First-principles data

Compound, Space group, Case, Functional, Remark, Result
α-Al₂O₃, R3̄c, "(F_{O} + Zn_{Al}) complex, charge -2, atom: Zn with 3 O at 1.98 to 2.53 Å and 1 F at 2.17 Å, part of the defect", HSE06 ΔSCF on r2SCAN geometries, "such values missed their lab check, which had only other elements", Zn 2p core-level binding energy shift relative to substitutional Zn on the Al site in charge state -1 -0.50 eV
amorphous In-Ga oxide (In:Ga = 1:2), -, "O atom (bonded to 1 In and 3 Ga; 3.15 Å from the defect) at an O vacancy with one H 3.6 Å away (charge -1; as H on metal; the missing O was bonded to 1 In and 2 Ga; the metals nearest to the vacant site are In at 1.5 Å, Ga at 1.7 Å, In at 2.5 Å, Ga at 3.0 Å and Ga at 3.3 Å)", LAK on r2SCAN geometries, "such values missed their lab check; a learned potential made the glass; metals trap two of the electrons, and in HSE06 such forms are almost never as stable as charge +1", ¹⁷O quadrupolar coupling constant C_Q -0.99 MHz
CuAl₂, I4/mcm, "Si_Cu-O_i pair, θ phase structure, 96-site supercell, 3.82 Å apart, sharing 1 host neighbour, O beside 4 Al", RPBE on rescaled r2SCAN geometries, not checked against measurements; the lone Si has another site of nearly the same energy, "E_bind (> 0 attractive, < 0 repulsive) -0.072 eV"
"polar orthorhombic (Pca21) ZrO2 with La on 3.12% of the cation sites, Sc on 3.12% of the cation sites and compensating vacancies on 1.56% of the O sites", -, "stress-free, one quasi-random Zr30LaScO63 cell, single domain, axis 1 the long one and 3 along the polarization as counted from fluorite", LDA, not checked against measurements, second-order elastic constant C11 382 GPa; second-order elastic constant C22 367 GPa; second-order elastic constant C33 359 GPa; second-order elastic constant C23 123 GPa; second-order elastic constant C13 125 GPa; second-order elastic constant C12 157 GPa
amorphous InGaZnO4 (cooled at 270 K/ps), -, "Ga atom (with a share of the trapped electrons; neighbours O at 1.86, 1.86 and 1.87 Å; nearest metal Zn at 2.53 Å; 1.71 Å from the defect) at an O vacancy with one H 2.1 Å away (charge -1; as H on metal; the missing O was bonded to 1 Ga and 3 Zn; the metals nearest to the vacant site are Ga at 1.7 Å, Zn at 1.8 Å, Zn at 2.0 Å, Zn at 2.6 Å and Zn at 2.7 Å)", HSE06 ΔSCF on r2SCAN geometries, "not checked against measurements; a learned potential made the glass; it may ionize in a larger cell; metals trap two of the electrons, and in HSE06 such forms are almost never as stable as charge +1; includes a lasting rearrangement of the glass; without the cell's charged background, about 0.2 eV higher per unit of positive charge", ΔBE(Ga 2p) relative to the Ga mean in the defect-free film -1.66 eV
Ga-Zn-O in the amorphous phase (Ga:Zn at. ratio 2:1), -, "Ga atom (bonded to 4 O; 2.52 Å from the defect) at an O vacancy holding one H (charge +1; as H on metal; the missing O was bonded to 2 Ga and 1 Zn; nearest metals Ga at 1.7 Å, Zn at 2.0 Å, Ga at 2.5 Å, Zn at 2.9 Å and Ga at 3.1 Å)", HSE06 on r2SCAN geometries, such values missed their lab check; a learned potential made the glass; includes a lasting rearrangement of the glass, C_Q(⁷¹Ga) 25.7 MHz
niobium at the [11̄0] tilt Σ11 (113) symmetric coincidence-site-lattice grain boundary in FCC Cu, -, one solute atom per 0.85 nm², RPBE, only its sign in r2SCAN was checked against measurements, "solute-induced change in the work of separation per solute atom in the Rice-Wang model, solute staying where cleavage leaves it (negative = embrittling) 1.08 eV"
amorphous 5:1:6 indium-gallium-zinc oxide, -, "Zn atom (bonded to 4 O; 2.91 Å from the defect) at interstitial H (charge +1; as a hydroxyl; nearest metals In at 2.6 Å, In at 2.7 Å, In at 2.7 Å, Zn at 2.9 Å and Ga at 2.9 Å)", LAK on r2SCAN geometries, such values missed their lab check; a learned potential made the glass; includes a lasting rearrangement of the glass, nuclear quadrupole coupling constant C_Q of ⁶⁷Zn 16.4 MHz
MgO, Fm3̄m, "substitutional vanadium impurity at the magnesium site, charge 0, spin 3/2, about Oh symmetry", DD-PBE0 on HSE06 geometries, -, N↑ − N↓ summed over all Mg atoms 0.04 electrons; N↑ − N↓ summed over all O atoms 0.27 electrons; N↑ − N↓ summed over all V atoms 2.69 electrons
(101̄0) face of beta-Si₃N₄ carrying 4.5 NH₂ and 4.5 NH groups per square nanometer, -, "etch step (*N)2SiF2 + HF(g) → (*N)SiF3 + *NH (HF breaking the Si-N back bond, with a neighbouring group of the surface as the proton's relay; once the site has reacted with 1 HF), 1.32 nm² cell", HSE06-D3(BJ)//r2SCAN+rVV10 with a ωB97M-V cluster correction, not checked against measurements, binding energy of the reactant to the surface (negative if bound) -0.82 eV; relative energy of the product (separated reactants = 0) -1.01 eV
complexation of aqueous [Pt(OH)₄(H₂O)₂] by C₂H₃N₃ to form [Pt(C₂H₃N₃)(OH)₄(H₂O)] with loss of H₂O, -, "ligand, in any protonation state: 1,2,4-triazole", ωB97M-V/SMD//B3LYP-D4 with 12 explicit outer waters plus a DLPNO-CCSD(T) correction found without them, "not checked against measurements, and ωB97M-V/SMD's mean absolute error on binding constants is 2.5 log units", common logarithm of the reaction equilibrium constant at 25 °C 10.2
rutile SnO₂, -, "(Nb_{Sn} + V_{Sn}) complex, charge -2, spin 1/2, about C1 symmetry, nucleus: Sn with 6 O at 2.04 to 2.08 Å, 3.98 Å from the atom with the most spin", HSE06, the isotropic part lacks core polarization, isotropic ¹¹⁹Sn hyperfine coupling constant A_iso 20.7 MHz; anisotropic part (A∥ − a)/2 of the ¹¹⁹Sn hyperfine interaction -0.33 MHz
Ti substituting for Si at the coincidence interface of Si-terminated NiSi2(111) with O-terminated α-quartz SiO2(0001), -, "substituting for Si 1.4 Å from the interface plane, one solute atom per 0.88 nm², matched at 7:4 surface cells, rotated by 19.1°, SiO2 strained by 2.4% and 2.4%", r²SCAN, "not checked against measurements; an idealized interface, with no sites tried inside the SiO2; the partner has distorted", "solute binding energy relative to a substitutional site in bulk NiSi₂, negative if bound 0.31 eV"
NO adsorption complex on clean Pd(111), -, "coverage 0.95 per nm², intact", r2SCAN+rVV10, -, slab deformation energy 0.10 eV; molecular deformation energy on adsorption 0.09 eV; adsorbate-surface interaction energy E_int at the adsorbed geometry -2.74 eV; dispersion component of the adsorption energy from the nonlocal correlation functional -0.18 eV; change in zero-point vibrational energy on adsorption 0.07 eV; maximum harmonic frequency of the adsorbate 1568 cm-1
decomposition of surface-bound HCOOH to surface-bound COOH and H on Mo(110) with 1.7 coadsorbed C₆H₆ per nm², -, 1.75 nm² cell, harmonic transition-state theory on rev-vdW-DF2, "this method missed its lab check on clean surfaces' barriers; the barrier may be too high, as the path starts above the reactants' lowest state; any barrier to entering the layer is left out", "log10(sr) at 300 °C, with sr the reactive sticking coefficient without blocking by the layer 0.0"
Co(CH₂CHCH₂)(CO)₃* → Co(CH₂CHCH)(CO)₃* + H* on Co/Si-terminated CoSi(100) with 5.1 preadsorbed CH₃ per nm², -, 1.56 nm² cell, r2SCAN+rVV10//rev-vdW-DF2, the same calculation in rev-vdW-DF2 missed its lab check on clean surfaces' barriers; the slab's lower magnetic state isn't used, "ETS − EIS, with the adsorbed reactant as initial state 0.67 eV; saddle-point energy with respect to the gaseous reactant -0.64 eV; ΔΔE_TS (covered − clean, each vs. gas phase) 1.12 eV"